DFT results

Calculations on Pd3Mo (#166) (+6.75% [1-100]/[11-20] shear strain) with SevenNet-l3i5 (machine-learned potential) yield a ΔE vs. the undeformed cell of 13.39 meV atom⁻¹ and a σ_shear of 4.164 GPa.
With r2SCAN meta-GGA, we obtain for AgPtCd6 (#38) a cell volume per atom of 21 Å³/atom.
Calculations on GaRuY (#187) with r²SCAN+SOC yield a cell volume per atom of 19 Å³/atom.
With DFT-LDA, we obtain for Nb3AsP2 (#187) a N(E) within ~0.2 eV of E_F of 0.281 states/eV per atom.
Calculations on AlPS2Se2 (#5) with DFT (PBEsol) (remark: without LO-TO splitting) yield a highest-frequency Γ mode without LO–TO splitting of 526 1/cm.
Calculations on GaInSe2I2 (#8) (+1.5% biaxial strain parallel to (010)) with HSE06+D3(BJ) yield a minimum optical phonon frequency ω_min at the Γ point (imaginary modes negative) of 30.35 1/cm.
With HSE06 hybrid DFT, we obtain for PdKNaH2 (#107) a computed direct band gap of 1.525 eV.
Calculations on GaFe2V (#225) with DFT (PBEsol) yield an elastic stiffness c44 of 140.4 GPa, a Hill-averaged Poisson ratio of 0.272, a longitudinal wave speed c_L in a polycrystal of 7.045 km s⁻¹, a transverse elastic wave velocity in the polycrystal of 3.941 km s⁻¹ and a θ_D from elastic constants of 583.0 K.